DFT results

* S4 Se2 Ti1 V2 [#164]: vdW-DF2 magnetic moment per atom 0.23 Bohr magnetons per atom